| compound | case | theory | remark | minimum C-Ni distance between adsorbate C and surface Ni [Å] |
|---|---|---|---|---|
| CF2 adsorbed on bare Ni(100) | coverage 1.04 per nm², intact | rev-vdW-DF2 | at best metastable, as a reacted form is lower in r2SCAN+rVV10 | 1.90 |